{"formula": "SrLaNiO4", "sg": "Cmcm", "xc": "r2SCAN+U", "remark": "may be too low, without LO-TO splitting", "highest phonon frequency [cm-1]": 660}
{"formula": "YMn2O5", "sg": "Pbam", "xc": "r2SCAN+U", "highest phonon frequency [cm-1]": 724, "highest longitudinal phonon frequency at gamma [cm-1]": 722, "mean phonon frequency [cm-1]": 392, "Debye temperature of the mean phonon frequency [K]": 753, "widest phonon gap [cm-1]": 0, "zero point energy [meV/atom]": 73.0}
{"formula": "Mg4SnGe", "sg": "No. 166", "xc": "r2SCAN meta-GGA", "remark": "may be too low, without LO-TO splitting", "highest phonon frequency [cm-1]": 317}
{"formula": "Zn2Ge3O8", "sg": "P4332", "xc": "r2SCAN meta-GGA", "highest phonon frequency [cm-1]": 778, "highest longitudinal phonon frequency at gamma [cm-1]": 778, "mean phonon frequency [cm-1]": 409, "Debye temperature of the mean phonon frequency [K]": 784, "widest phonon gap [cm-1]": 24, "zero point energy [meV/atom]": 76.0}
{"formula": "ZnSi64", "sg": "No. 215", "xc": "r2SCAN meta-GGA", "remark": "may be too low, without LO-TO splitting", "highest phonon frequency [cm-1]": 510}
{"formula": "BaP15", "sg": "No. 2", "xc": "r2SCAN+rVV10", "highest phonon frequency [cm-1]": 473, "mean phonon frequency [cm-1]": 265, "Debye temperature of the mean phonon frequency [K]": 508, "widest phonon gap [cm-1]": 20, "zero point energy [meV/atom]": 49.3, "isochoric specific heat at 298 K [J/(g K)]": 0.565}
{"formula": "Li3GdP2", "sg": "P-3m1", "xc": "r2SCAN meta-GGA", "highest phonon frequency [cm-1]": 487, "highest longitudinal phonon frequency at gamma [cm-1]": 477, "mean phonon frequency [cm-1]": 271, "Debye temperature of the mean phonon frequency [K]": 520, "widest phonon gap [cm-1]": 28, "zero point energy [meV/atom]": 50.4}
{"formula": "beta-CsBiS2", "sg": "No. 14", "xc": "r2SCAN+rVV10", "highest phonon frequency [cm-1]": 326, "highest longitudinal phonon frequency at gamma [cm-1]": 326, "mean phonon frequency [cm-1]": 127, "Debye temperature of the mean phonon frequency [K]": 243, "widest phonon gap [cm-1]": 19, "zero point energy [meV/atom]": 23.6}
{"formula": "NiCoCrO4", "sg": "P4122", "xc": "r2SCAN+U", "remark": "may be too low, without LO-TO splitting", "highest phonon frequency [cm-1]": 677}
{"formula": "LiMgAl3H12", "sg": "P21/c", "xc": "r2SCAN meta-GGA", "highest phonon frequency [cm-1]": 2024, "highest longitudinal phonon frequency at gamma [cm-1]": 2024, "mean phonon frequency [cm-1]": 805, "Debye temperature of the mean phonon frequency [K]": 1545, "widest phonon gap [cm-1]": 799, "zero point energy [meV/atom]": 149.8}
{"formula": "TlLuTe2", "sg": "No. 166", "xc": "r2SCAN+rVV10", "highest phonon frequency [cm-1]": 160, "highest longitudinal phonon frequency at gamma [cm-1]": 160, "mean phonon frequency [cm-1]": 82, "Debye temperature of the mean phonon frequency [K]": 158, "widest phonon gap [cm-1]": 0, "zero point energy [meV/atom]": 15.3}
{"formula": "WOF3", "sg": "No. 19", "xc": "r2SCAN+U", "highest phonon frequency [cm-1]": 939, "highest longitudinal phonon frequency at gamma [cm-1]": 939, "mean phonon frequency [cm-1]": 329, "Debye temperature of the mean phonon frequency [K]": 631, "widest phonon gap [cm-1]": 83, "zero point energy [meV/atom]": 61.2}
{"formula": "pilsenite (Bi4Te3)", "sg": "No. 166", "xc": "r2SCAN+rVV10", "remark": "may be too low, without LO-TO splitting", "highest phonon frequency [cm-1]": 139}
{"formula": "Ti3V2O9", "sg": "No. 15", "xc": "r2SCAN+U", "highest phonon frequency [cm-1]": 806, "mean phonon frequency [cm-1]": 387, "Debye temperature of the mean phonon frequency [K]": 743, "widest phonon gap [cm-1]": 0, "zero point energy [meV/atom]": 72.0, "isochoric specific heat at 298 K [J/(g K)]": 0.665}
{"formula": "MgGeB2O6", "sg": "No. 15", "xc": "r2SCAN meta-GGA", "highest phonon frequency [cm-1]": 1252, "highest longitudinal phonon frequency at gamma [cm-1]": 1238, "mean phonon frequency [cm-1]": 565, "Debye temperature of the mean phonon frequency [K]": 1083, "widest phonon gap [cm-1]": 0, "zero point energy [meV/atom]": 105.0}
{"formula": "Ag2ScAlTe4", "sg": "No. 82", "xc": "r2SCAN+rVV10", "highest phonon frequency [cm-1]": 316, "highest longitudinal phonon frequency at gamma [cm-1]": 316, "mean phonon frequency [cm-1]": 130, "Debye temperature of the mean phonon frequency [K]": 250, "widest phonon gap [cm-1]": 90, "zero point energy [meV/atom]": 24.3}
{"formula": "BiCo2BP2O10", "sg": "No. 11", "xc": "r2SCAN+U", "highest phonon frequency [cm-1]": 1170, "highest longitudinal phonon frequency at gamma [cm-1]": 1170, "mean phonon frequency [cm-1]": 491, "Debye temperature of the mean phonon frequency [K]": 942, "widest phonon gap [cm-1]": 85, "zero point energy [meV/atom]": 91.3}
{"formula": "BaCoF4", "sg": "No. 9", "xc": "r2SCAN+U", "highest phonon frequency [cm-1]": 507, "highest longitudinal phonon frequency at gamma [cm-1]": 506}
{"formula": "Tl2Mn(SO4)2·6H2O", "sg": "No. 14", "xc": "r2SCAN+U+rVV10", "highest phonon frequency [cm-1]": 3515, "highest longitudinal phonon frequency at gamma [cm-1]": 3515, "mean phonon frequency [cm-1]": 905, "Debye temperature of the mean phonon frequency [K]": 1737, "widest phonon gap [cm-1]": 1577, "zero point energy [meV/atom]": 168.4}
{"formula": "La2IrIn8", "sg": "No. 123", "xc": "r2SCAN meta-GGA", "highest phonon frequency [cm-1]": 177, "mean phonon frequency [cm-1]": 102, "Debye temperature of the mean phonon frequency [K]": 195, "widest phonon gap [cm-1]": 0, "zero point energy [meV/atom]": 18.9, "isochoric specific heat at 298 K [J/(g K)]": 0.193}
{"formula": "SnSiP3", "sg": "No. 62", "xc": "r2SCAN meta-GGA", "highest phonon frequency [cm-1]": 483, "mean phonon frequency [cm-1]": 249, "Debye temperature of the mean phonon frequency [K]": 477, "widest phonon gap [cm-1]": 45, "zero point energy [meV/atom]": 46.2, "isochoric specific heat at 298 K [J/(g K)]": 0.451}
{"formula": "LiHgPO4", "sg": "No. 113", "xc": "r2SCAN+rVV10", "highest phonon frequency [cm-1]": 1109, "highest longitudinal phonon frequency at gamma [cm-1]": 1109, "mean phonon frequency [cm-1]": 444, "Debye temperature of the mean phonon frequency [K]": 851, "widest phonon gap [cm-1]": 326, "zero point energy [meV/atom]": 82.5}
{"formula": "C2H6N4NaO4P", "sg": "C2/c", "xc": "r2SCAN+rVV10", "highest phonon frequency [cm-1]": 3562, "highest longitudinal phonon frequency at gamma [cm-1]": 3562, "mean phonon frequency [cm-1]": 992, "Debye temperature of the mean phonon frequency [K]": 1903, "widest phonon gap [cm-1]": 1694, "zero point energy [meV/atom]": 184.5}
{"formula": "Rb2LiVCl6", "sg": "No. 12", "xc": "r2SCAN+U", "highest phonon frequency [cm-1]": 359, "mean phonon frequency [cm-1]": 150, "Debye temperature of the mean phonon frequency [K]": 288, "widest phonon gap [cm-1]": 0, "zero point energy [meV/atom]": 28.0, "isochoric specific heat at 298 K [J/(g K)]": 0.533}